First-principles data

At the r²SCAN level, a substitutional lithium dopant (Li(Ge)) in diamond-cubic Ge (net charge: -1, number of unpaired electrons: 2) (remark: rough, as its electronic state depends on the k-points; rough, as an atom is too loosely held to be harmonic) shows a minimum principal value of the onsite force-constant tensor Φii of the lithium atom of 4.1 eV/Å², a Li self-force constant in the principal direction of intermediate stiffness of 4.1 eV/Å² and an on-site force constant of Li along the stiffest direction of 5.5 eV/Å².
At the transition-state theory on rev-vdW-DF2//r²SCAN+rVV10 level, the reaction N-H* + Ru(EtCp)2 → N-Ru(EtCp)* + EtCpH (Ru(EtCp)2 = bis(ethylcyclopentadienyl)ruthenium) at a full inhibitor layer of acetylacetone (enol) (bound by Hacac + NH2* → C5H7O2* + NH3; 3.4 per nm²) on a-Si3N4 with 4.3 NH2/nm² and 4.3 NH/nm² (supercell area 1.16 nm², p_gas = 10 Pa) (remark: not checked against measurements; from a constrained structure, not a true saddle; its edge-sharing tetrahedra may be unusually reactive; one patch of a glass that a learned potential made; the final products' energy is unknown; the slab has a lower form; with estimated vibrations) shows a log10 of the net rate per site in s⁻¹ at 150 °C, for this reaction in the absence of competing ones of -69.6, a log10 of the net rate per site in s⁻¹ at 250 °C, for this reaction in the absence of competing ones of -56.6 and a log10 of the net rate per site in s⁻¹ at 350 °C, for this reaction in the absence of competing ones of -47.7.
At the HSE06 on r²SCAN+rVV10 geometries level, monoclinic P21/c HfO2 doped with 6.25% Ti on the cation sites (lattice-matched to the polar phase's (001) plane under +1% biaxial strain, own minimum-energy orientation, cation disorder from a single Hf30Ti2O64 SQS) (remark: not checked against measurements) shows a theoretical energy band gap (counting any defect levels) of 4.68 eV.
According to ωB97M(2)//PBE0-D3(BJ), the gas-phase reaction ScCl2Br → ScCl2 + Br (remark: not checked against measurements) has a BDE at 298 K of 430.7 kJ mol⁻¹.
According to HSE06 on r²SCAN geometries, a Ga atom (bonded to 4 O; 2.85 Å from the defect) at interstitial H (charge -1; as H on metal; nearest metals Ga at 1.6 Å, Zn at 2.0 Å, Ga at 2.7 Å, Ga at 2.8 Å and Zn at 3.0 Å) in amorphous InGaZnO4 (cooled at 3 K/ps) (remark: such values missed their lab check; a learned potential made the glass; usually not the lowest form at this charge) has a C_Q (e²qQ/h) of ⁷¹Ga of 25.5 MHz.
At the r²SCAN+rVV10 level, the reaction Hf(NMe2)4 → Hf(NMe2)3* + NMe2* (Hf(NMe2)4 = tetrakis(dimethylamido)hafnium) at a full inhibitor layer of ethanol (bound by EtOH → C2H5O* + ½ H2; 6.7 per nm²), less one molecule per cell, on clean (110) surface of tungsten (1.48 nm² of surface per supercell) (remark: not checked against measurements; from a constrained structure, not a true saddle; the reference layer relaxed to a lower form) shows a ΔE‡ relative to the separated reactants of 2.21 eV, a barrier height measured from the adsorbed state of 2.92 eV and a shift of the transition-state energy by the inhibitor, inhibited less uninhibited surface, each at its best site of 5.79 eV.
According to detailed balance with unit sticking on RPBE//rev-vdW-DF2, CH2NH adsorbed on the N-terminated (10-11) surface of ε-TaN (remark: the same calculation in rev-vdW-DF2 missed its lab check on binding energies) has a log10 k_des (s⁻¹) at 200 °C of -7.4, a log10 k_des (s⁻¹) at 300 °C of -3.0 and a log10 k_des (s⁻¹) at 400 °C of 0.0.
At the ωB97M-V//r²SCAN+rVV10 with a CCSD(T) cluster correction level, the reaction SiHSiH3(g) + H* → SiH2(SiH3)* (insertion in a surface bond) at a surface Si atom on H-passivated Si(110) (slab model with a 1.25 nm² lateral cell) (remark: not checked against measurements; a structure isn't fully relaxed) shows a reaction energy from separated reactants to product of -2.77 eV.
At the RPBE//rev-vdW-DF2 level, the reaction Ru(C2H5)Cp(CO)2* + O* → Ru(cyclo[CCHCHCHCH])(C2H5)(CO)2* + OH* on Ru(0001) precovered with 7.5 O per nm² (slab area 1.59 × 10⁻¹⁴ cm² per cell) (remark: the clean surface's cell may differ in width) shows a transition-state energy relative to that on the clean surface, both referenced to the gas phase of 1.02 eV.
At the PBEsol ΔSCF on r²SCAN+rVV10 geometries level, an N atom (in C5H15N2Si; bonded to 2 C and Si) of the adsorbed product of the step O-H* + SiMe2(NMe2)2 → O-SiMe(NMe2)2* + CH4 on a-SiO2 with OH coverage of 4.1 nm⁻² (0.69 nm⁻² coverage) (remark: not checked against measurements; one small patch, and a learned potential made the glass; the surface is metastable, as it has a lower form; the product may have lower forms) shows a change in N 1s binding energy from that of N bonded to one Si and 2 C in bis(dimethylamino)dimethylsilane vapour of 0.22 eV.
According to LAK, the Si site occupied by La in a stack of amorphous SiO2 between two Ru(0001) contacts with an extra 1.1 O per nm² (8.6 angstrom from the electrode's outer atomic plane at interface no. 1, inside non-crystalline SiO2, bonding partners 4 O, 10.5×10¹³ per square centimetre) (remark: one site in one model; a lone defect's would differ; not checked against measurements) has a formation energy at the electrode's Fermi level (against double hcp La and Si) of 0.05 eV.
At the transition-state theory on optB88-vdW//r²SCAN+rVV10 level, tricarbonyl(trimethylenemethane)ruthenium adsorbed on a full inhibitor layer of (dimethylamino)trimethylsilane (bound by SiMe3(NMe2) + H* → SiC3H9* + C2H7N; 2.5 per nm²) on amorphous HfO2 with 6.7×10¹⁴ OH/cm² (supercell area 1.19 nm², p_gas = 10 Pa) (remark: not checked against measurements; one patch of a glass that a learned potential made; with estimated vibrations) shows a log10(θ) at adsorption-desorption equilibrium for the intact molecule, 250 °C, reactions ignored of -5.8.
At the rev-vdW-DF2 level, Fe adatom on free-standing 1L 1H-TaS2 with one top-face S atom exchanged for O (at the saddle point for penetration through the sheet) (remark: the path crosses beside the opening) shows an E_def(sheet) of 3.08 eV.
According to r²SCAN+rVV10, the reaction AcOH → OAc* + H* (by O-H scission; AcOH = acetic acid) on clean (111) surface of platinum (1.07 nm² of surface per supercell) (remark: its electronic state is in doubt) has a Bader charge on the reacting H atom in the transition state of 0.23 e.
According to scalar-relativistic Hartree-Fock, an isolated neutral Be–Ta atom pair (state: lowest found, energy reference: free atoms) (remark: not checked against measurements; lacks spin-orbit coupling, which matters here) has an interaction potential at an internuclear distance of 0.7 Å of 160.9 eV, an interaction potential at an internuclear distance of 0.8 Å of 99.09 eV, an interaction potential at an internuclear distance of 0.9 Å of 61.68 eV, an interaction potential at an internuclear distance of 1 Å of 39.00 eV, an interaction potential at an internuclear distance of 1.1 Å of 25.37 eV and an interaction potential at an internuclear distance of 1.2 Å of 17.20 eV.
According to r²SCAN, an O atom (bonded to 3 In; to 4 In without the defect; 2.10 Å from the defect) at an O vacancy (charge +2; the missing O was bonded to 2 In and 1 Zn; nearest metals In at 2.3 Å, In at 2.6 Å, Zn at 2.8 Å, Ga at 2.9 Å and Ga at 3.4 Å) in a-In–Ga–Zn–O with cation ratio In:Ga:Zn = 3:2:1 (remark: such values missed their lab check; a learned potential made the glass) has an oxygen-17 quadrupolar coupling C_Q of 5.11 MHz and an asymmetry parameter η of the electric field gradient tensor of 0.45.
At the r²SCAN+rVV10 level, P42/nmc tetragonal HfO2 containing 6.25% lanthanum and 6.25% niobium on the metal sites (0 GPa, Hf28La2Nb2O64 quasirandom supercell, single configuration) (remark: the tetragonal cell is distorted, and is tetragonal only on average) shows a density ρ of 9.962 g/cm^3 and an effective IR-active phonon frequency of 222 cm^-1.
At the PBE0-D3(BJ)//ωB97X-D3(BJ) level, the gas-phase dissociative electron attachment e⁻ + MoCl(PMe3)2 → Mo(PMe3)2 + Cl⁻ (remark: not checked against measurements) shows a thermochemical threshold at 0 K of 1.60 eV.
According to transition-state theory on optB88-vdW//r²SCAN+rVV10, the reaction [C2H5O]* + MoO2Cl2 → Cl* + [C2H5O]MoO2Cl at a full inhibitor layer of ethanol (bound by EtOH + OH* → C2H5O* + H2O; 5.4 per nm²) on amorphous Al2O3 with 7.2×10¹⁴ OH/cm² (supercell area 1.11 nm², p_gas = 10 Pa) (remark: not checked against measurements; one patch of a glass that a learned potential made; the separated products may be too high; the slab has a lower form; with estimated vibrations) has a log10 k_des (k_des in s⁻¹) for the gaseous product at 400 °C of 13.1.
According to RPBE//rev-vdW-DF2, the CH(ads) layer on hex-MoSi2(10-11) (Si-term.) (slab area 1.07 × 10⁻¹⁴ cm² per cell) (remark: not checked against measurements; the surface itself rearranges) has a ΔEf per adsorbate at 7.5 nm^-2 vs. CH4(g) and H2(g), mean of 1.54 eV, a ΔEf per adsorbate at 9.4 nm^-2 vs. CH4(g) and H2(g), mean of 1.67 eV, a ΔEf per adsorbate at 12.2 nm^-2 vs. CH4(g) and H2(g), mean of 1.90 eV and a ΔEf per adsorbate at 13.1 nm^-2 vs. CH4(g) and H2(g), mean of 1.97 eV.
According to CCSD(T)//ωB97X-D3(BJ), MoF3(NH2)⁺ formation from gas-phase MoF4(NH2) (e⁻ + MoF4(NH2) → MoF3(NH2)⁺ + F + 2e⁻) (remark: not checked against measurements; some of this molecule's thresholds have a large triples correction) has a thermochemical threshold at 0 K of 12.79 eV.
At the rev-vdW-DF2//r²SCAN+rVV10 level, the reaction Hf(acac)2* + F* + Sn(acac)2(g) → Hf(acac)3* + SnF(acac)(g) at the added Hf atom (originally bonded to 6 F) on HfF4(100) with one added HfF4 unit (periodic surface cell, 1.52 nm² in area) (remark: not checked against measurements; a state may be metastable; crowded by its periodic images) shows a ligand-uptake reaction energy of -0.35 eV.
At the transition-state theory with Eckart tunneling on PW6B95-D3(BJ)//ωB97X-D3(BJ) level, the gas-phase ligand exchange Ti(N(CH3)2)3Cp + BH3 → TiH(N(CH3)2)2Cp + BH2N(CH3)2 (remark: not checked against measurements; in ωB97M-V at 300 °C it's limited by collisions, so only an upper bound; overstated, as the saddle lies below the reactants) shows a log₁₀ of the rate coefficient in cm³ molecule⁻¹ s⁻¹ at 100 °C in the high-pressure limit of -9.2, a log₁₀ of the rate coefficient in cm³ molecule⁻¹ s⁻¹ at 200 °C in the high-pressure limit of -9.2, a log₁₀ of the rate coefficient in cm³ molecule⁻¹ s⁻¹ at 300 °C in the high-pressure limit of -9.1 and a log₁₀ of the rate coefficient in cm³ molecule⁻¹ s⁻¹ at 400 °C in the high-pressure limit of -9.1.
According to PBE0-D3(BJ)//ωB97X-D3(BJ), gaseous La(SMe)3 (name: tris(methanethiolato)lanthanum) (remark: not checked against measurements) has a vertical ionisation energy (VIE) of 8.06 eV, an adiabatic ionisation potential (AIP) of 7.51 eV, a vertical electron affinity of 0.85 eV, an adiabatic electron affinity Eea of 0.93 eV and an anion VDE of 1.01 eV.